{"compound": "monoclinic wolframite-type CuWO₄", "method": "r2SCAN", "calculated density [g/cc]": 7.94, "formation energy with respect to competing phases [meV/atom]": 13, "cohesive energy of the solid [eV/atom]": 5.65, "measured": "CuWO4 (P-1): density 7.5 g/cm³ (298 K)"}
{"compound": "EuCdBi₂", "space_group": "I4/mmm", "method": "r2SCAN", "calculated density [g/cc]": 9.41, "formation energy with respect to competing phases [meV/atom]": -11, "cohesive energy of the solid [eV/atom]": 2.54, "DOS at EF [per eV per atom]": 0.40}
{"compound": "Eu8Cl15F", "space_group": "Pm", "method": "r²SCAN+rVV10", "calculated density [g/cc]": 4.99, "formation energy with respect to competing phases [meV/atom]": 34, "cohesive energy of the solid [eV/atom]": 4.55}
{"compound": "NaLaO2", "space_group": "I41/amd", "method": "r2SCAN", "calculated density [g/cc]": 4.90, "formation energy with respect to competing phases [meV/atom]": -68, "cohesive energy of the solid [eV/atom]": 5.56}
{"compound": "Fe3Br2Cl6", "space_group": "P1", "method": "r2SCAN", "calculated density [g/cc]": 3.20, "cohesive energy of the solid [eV/atom]": 3.20}
{"compound": "K₂NaMnF₆", "space_group": "I4/m", "method": "r²SCAN+U", "calculated density [g/cc]": 3.16, "formation energy with respect to competing phases [meV/atom]": -31}
{"compound": "ScOCl", "space_group": "Pmmn", "method": "r²SCAN+rVV10", "calculated density [g/cc]": 2.90, "formation energy with respect to competing phases [meV/atom]": 18, "cohesive energy of the solid [eV/atom]": 6.12}
{"compound": "LiSn2P2", "space_group": "R-3m", "method": "r2SCAN", "calculated density [g/cc]": 4.60, "formation energy with respect to competing phases [meV/atom]": 12, "cohesive energy of the solid [eV/atom]": 3.24, "DOS at EF [per eV per atom]": 0.25}